First-principles data

At the WC level, a slab model of the (100) surface of In8Al (thickness t ≈ 10 Å) shows a vacuum work function of 3.83 eV.

According to HSEsol, Co3Pt(1 0 0) (space group I4/mmm, no. 139) (5.4 Å thick film) (remark: doubtful: the cells may be in different spin or electronic states, so their differences needn't come from the stated change) has a vacuum work function of 4.59 eV.

At the HSE06 level, Sr2AgGa(1 1 0) (space group P4/mmm, no. 123) (10.8 Å thick film) shows a vacuum work function of 2.66 eV.

According to HSE03, the (100) surface of La4In2O (space group I4/mmm) (4.9 Å film) has a vacuum work function of 2.51 eV.

At the optB88-vdW level, SrAs(11-20) (space group P-6m2, no. 187) (12.0 Å thick film) shows a vacuum work function of 2.99 eV.

According to r2SCAN, a (100) film of Mn2Ga5 (about 9 Å thick, with Al for the outermost Ga) (remark: doubtful) has a vacuum work function of 4.06 eV.

According to HSE06, a slab model of the (100) surface of Au2InSn (t_film ≈ 8 Å, surface ∥ parent {11-20}_hex, Bi replacing the outermost In) has a vacuum work function of 4.43 eV.

According to LDA, InBi(11-20) (space group P-6m2, no. 187) (15.4 Å thick film) has a vacuum work function of 4.03 eV.